Simulation summary

Task: estimate the r²SCAN result for AlSi in No. 51.
Answer: formation energy from the elements 0.03 eV per atom